Within PBEsol, Al_As (next to 6 Cr and 3 Ti) in TiCrAs (space group P-62m, no. 189) (1-in-9 replacement) is found to have a substitution energy of 1.88 eV.

Pd_Ni in La4Pt3Ni (space group Pmm2, no. 25) (1-in-4 replacement) was studied in r2SCAN+rVV10, where its substitution energy equals -1.24 eV.

Within r2SCAN+SOC, I_Se in B1 scandium monoselenide (1-in-16 replacement) is found to have a substitution energy of 2.66 eV.

Within HSE06, Hg_Cd (site 3 of 3) in MgCd3Zn4O8 (space group Pm, no. 6) (1-in-6 replacement) is found to have a substitution energy of 1.86 eV.

Ge_Si in MgNi2Si2 (space group I4/mmm, no. 139) (1-in-10 replacement) was studied in r2SCAN+rVV10, where its substitution energy equals 0.41 eV.

Au_Si (site 2 of 2) in α-trisilicon tetranitride (1-in-12 replacement) was studied in r2SCAN, where its substitution energy equals 10.27 eV.

Sc substituting for Ag in delafossite AgInO2 (space group R-3m) (1 in 7) was studied in r2SCAN+rVV10, where its substitution energy equals -2.51 eV.

Se_S (site 2 of 2) in HfZr3S6 (space group C2/m, no. 12) (1-in-18 replacement) was studied in AM05 (remark: doubtful: it includes the strain energy of another functional's geometry), where its substitution energy equals 0.59 eV.

Au substituting for Ti in TiS3 (space group P21/m) (1 in 8) was studied in MACE-MPA-0 (machine-learned potential) (remark: doubtful: it includes the strain energy of another functional's geometry), where its substitution energy equals 5.32 eV.

Within HSE06, Ru_Ti in rhombohedral barium metatitanate (space group R3m, no. 160) (1-in-9 replacement) (remark: doubtful: it includes the strain energy of another functional's geometry) is found to have a substitution energy of 6.93 eV.

Within LDA, In_Al in Mg2Al2Se5 (space group P-3m1, no. 164) (1-in-8 replacement) (remark: doubtful: it includes the strain energy of another functional's geometry) is found to have a substitution energy of 0.86 eV.

Sb substituting for S (site 2 of 5) in Hf2Sn2S5Se3 (space group Pm) (1 in 10) was studied in r2SCAN+D3(BJ), where its substitution energy equals 3.38 eV.

Ga_Zn in ZnInAsSe (space group R3m, no. 160) (1-in-7 replacement) was studied in r2SCAN+D4, where its substitution energy equals 1.26 eV.

Ga_Si in wurtz-stannite MgCu2SiS4 (1-in-4 replacement) was studied in HSE06 (remark: doubtful: it includes the strain energy of another functional's geometry), where its substitution energy equals 1.05 eV.

Within optB88-vdW, Ge substituting for As (site 1 of 2) in La5As4Sb (space group Immm) (1 in 12) is found to have a substitution energy of 2.08 eV.

Within HSE06, Zn_Co in RuCo2PtAl4 (space group C2/m, no. 12) (1-in-8 replacement) (remark: doubtful) is found to have a substitution energy of -1.09 eV.

B substituting for C (next to 1 Mo and 3 Si) in WMoSi3C5 (space group R3m) (1 in 20) was studied in r2SCAN, where its substitution energy equals 1.13 eV.

As_Sb in Sc4Ge2Sb (space group I-42d, no. 122) (1-in-4 replacement) was studied in r2SCAN, where its substitution energy equals -0.84 eV.

Within PBEsol, Ag substituting for Pd (site 2 of 3) in Pd5AuAl6 (space group P2/m) (1 in 20) is found to have a substitution energy of 1.61 eV.

W_Fe in FeIr3 (space group P4/mmm, no. 123) (1-in-8 replacement) was studied in r2SCAN (remark: doubtful), where its substitution energy equals -1.49 eV.

Within PBEsol, W substituting for Si in β-Y2Si2O7 (space group C2/m) (1 in 6) is found to have a substitution energy of 5.46 eV.

In_Ir in RuIrNi2Al4 (space group R-3m, no. 166) (1-in-4 replacement) was studied in optB88-vdW (remark: doubtful: it includes the strain energy of another functional's geometry), where its substitution energy equals 3.52 eV.

Si_Ge in Mg2AgGeTe4 (space group I-42m, no. 121) (1-in-5 replacement) was studied in LDA (remark: doubtful: it includes the strain energy of another functional's geometry), where its substitution energy equals 0.08 eV.

Within r2SCAN, Pt_Pd in Sr2PdAuIn4 (space group Amm2, no. 38) (1-in-4 replacement) is found to have a substitution energy of -0.39 eV.